Formula	Space group	Case	Functional	Surface energy γ [J m-2]
V5Pd	C2/m	(100) surface, 8.9 Å film	MEAM (force field)	2.71
(010) VTiW<sub>2</sub>O<sub>8</sub> surface	#44	10.1-Å-thick slab	CHGNet 0.3.0 (machine-learned potential)	0.54